Within transition-state theory on r²SCAN+rVV10, one He atom in amorphous sp²-BN (at one cell's bottleneck, in a ring of 7 B and 7 N atoms, centred 2.01 Å from the nearest atom of the undisturbed glass, closest contact He to N 2.16 Å) (remark: not checked against measurements; the glass is a bond-switching model; uncertain by an order of magnitude or more; a real film may be far more permeable) is found to have a log_10 of the 25 °C dilute-gas permeability through that cell, expressed in mol s⁻¹ m⁻¹ Pa⁻¹ of -32.0, a log_10 of the 200 °C dilute-gas permeability through that cell, expressed in mol s⁻¹ m⁻¹ Pa⁻¹ of -25.1 and a log_10 of the 400 °C dilute-gas permeability through that cell, expressed in mol s⁻¹ m⁻¹ Pa⁻¹ of -21.7.

Within rev-vdW-DF2, MoHCp2 adsorbed on Si-terminated Mo3Si(110) is found to have a nearest surface Si distance from adsorbate Mo of 2.65 angstrom, a shortest Mo_ads–Mo_surf distance of 3.36 angstrom, a nearest surface Mo distance from adsorbate H of 2.00 angstrom, a max. Mo-C bond length (adsorbate) of 2.35 angstrom, a r$_{max}$(C–C), adsorbate-internal bonds of 1.44 angstrom and a d(Mo–H) in the adsorbate of 1.82 angstrom.

Within r²SCAN+rVV10//rev-vdW-DF2, splitting of chemisorbed SiH$_3$Cl into adsorbed SiH$_3$ and a chlorine adatom on Si-terminated CoSi$_2$(111) (remark: the same calculation in rev-vdW-DF2 missed its lab check) is found to have a reaction barrier measured from the adsorbed reactant of 0.80 eV and an E$_{TS}$ relative to the gas-phase reactant of 0.50 eV.

Within DFT (LDA), rutile-structured TiO$_2$ with Ti-site Hf substitution (6 in 8 f.u.) (one quasi-random cell, stress-free, space group Cm, the ideal rutile cell's axes a ≤ b, single domain at 0 K and fixed strain) (remark: the same calculation in r2SCAN+rVV10 missed its lab check; the cell is polar, so this may be a frozen ferroelectric's response; undoped rutile TiO2 comes out much too soft) is found to have a minimum principal static relative permittivity of 37.5, an intermediate principal static dielectric constant of 39.7 and a static relative permittivity ε$_r$ (maximum principal value) of 41.2.

a free-standing (100) film of 6 cation layers cut from θ (C2/m) Al2O3 (indexed on a 11.8 × 2.9 × 5.6 Å cell, 2×1 cell, with 3 H2O taken up on each face per 33 Å² cell) was studied in r²SCAN on r²SCAN+rVV10 geometries (remark: not checked against measurements), where its energy relative to bulk corundum (α phase, R$\bar{3}$c) and isolated H$_2$O at 0 K equals -0.1 meV per cation and its energy of the crystal that it was cut from relative to the bulk α (corundum, R-3c) phase equals 54.6 meV per cation.

the reaction Ru(cyclo[CH2CHCHCHCHCH])* → Ru* + cyclo[CH2CHCHCHCHCH]* on Ru/Si-terminated CsCl-type RuSi(110) was studied in RPBE//rev-vdW-DF2 (remark: a much lower path may exist; DFT didn't follow the whole path), where its reaction barrier measured from the adsorbed reactant equals 2.35 eV.

Within r²SCAN+rVV10//rev-vdW-DF2, the reaction AlH3Cl* → AlH3* + Cl* on W(110) (remark: the same calculation in rev-vdW-DF2 missed its lab check) is found to have a reaction barrier measured from the adsorbed reactant of 0.53 eV.

Within DD-RSH-CAM, a Ti$_{i}$ center in LiNbO3-type lithium tantalate (remark: the guest may have taken a host atom's site) is found to have a d$_{NN}$(Ti–O) at q = +4 of 1.89 angstrom, a d$_{NN}$(Ti–O) at q = +3 of 2.00 angstrom, a d$_{NN}$(Ti–O) at q = +1 of 2.11 angstrom and a d$_{NN}$(Ti–O) at q = 0 of 2.09 angstrom.

Ti on Si's site paired with interstitial Si in TiSi2 [Cmcm] (lowest such form found) was studied in PBEsol + dilute-defect thermodynamics (remark: not checked against measurements), where its Arrhenius formation energy at 300 °C at exact stoichiometry equals 5.86 eV, its effective formation energy at 300 °C with 0.2 at.% excess Si equals 6.91 eV and its effective formation energy at 300 °C with 0.2 at.% excess Ti equals 4.35 eV.

Within DFT (r2SCAN), non-polar orthorhombic HfO$_2$ (space group Pbcn) co-doped with 12.5 cat.% Sc and 12.5 cat.% Ta (stress-free, one quasi-random Hf24Sc4Ta4O64 cell) (remark: not checked against measurements) is found to have an energy relative to the polar orthorhombic Pca2_1 phase of -8.0 meV per formula unit.

2D SnS (monolayer, SnS prototype) (at +4% strain along the armchair axis with the other axis held, relaxed from a polar start) was studied in PBEsol with spin-orbit coupling (remark: not checked against measurements), where its valence band maximum relative to the vacuum above (at 0.79 of the way from Γ to X) equals -4.611 eV and its conduction band minimum at 0.80 of the way along Γ–Y relative to the top vacuum level equals -3.411 eV.

Within hybrid DFT (HSE06), a Mg$_{Si}$ center in 4H-silicon carbide (on the quasi-cubic site of Si, net spin 3 μB at charge +1 and 2 μB at charge 0) is found to have a mass-weighted lattice relaxation ΔQ between the +1 and 0 charge states of 0.73 amu^½ Å and a max. atomic displacement, +1/0 of 0.05 angstrom.

Within RPBE//rev-vdW-DF2, the step in which adsorbed CH$_3$N(CH$_3$)CHO and adsorbed O react to give adsorbed CH$_3$N(CH$_3$)CO and adsorbed OH on Cu(111) (remark: not checked against measurements) is found to have an energy change of the surface reaction, each species adsorbed on its own of -0.05 eV.

Within transition-state theory on r²SCAN-D4//PBE0-D3(BJ), the gas-phase reaction Zr(MeCp)(NMe2)3 → Zr(MeCp)H(NMe2)2 + MeN=CH2 (remark: not checked against measurements; the saddle lies below the separated products) is found to have a log10 of the high-pressure-limit unimolecular rate constant k∞ in s⁻¹ at 200 °C of -8.3, a log10 of the high-pressure-limit unimolecular rate constant k∞ in s⁻¹ at 300 °C of -4.7 and a log10 of the high-pressure-limit unimolecular rate constant k∞ in s⁻¹ at 400 °C of -2.1.

monoclinic (P21/c) HfO2 with Ce on 6.25% of the cation sites (clamped to the polar phase's (001) plane at 0% biaxial strain, in its own lowest orientation, one quasi-random Hf30Ce2O64 cell) was studied in r²SCAN+rVV10, where its effective coordination number (ECN) of Ce equals 6.7, its average first-shell bond length of Ce equals 2.245 angstrom, its effective coordination number (ECN) of Hf equals 6.7, its average first-shell bond length of Hf equals 2.128 angstrom, its effective coordination number (ECN) of O equals 3.4 and its average first-shell bond length of O equals 2.134 angstrom.

Within DFT (r2SCAN), an In atom (bonded to 5 O; 3.34 Å from the defect) at an O vacancy holding one H (charge +1; as H on metal; the missing O was bonded to 2 In and 1 Ga; nearest metals Ga at 1.7 Å, In at 2.1 Å, In at 3.3 Å, In at 3.5 Å and Ga at 3.6 Å) in amorphous indium gallium zinc oxide with an atomic ratio of In:Ga:Zn = 2:3:1 (remark: such values missed their lab check, which had only other elements; a learned potential made the glass) is found to have an indium-115 quadrupolar coupling C_Q of 346 MHz and a η$_Q$ of 0.46.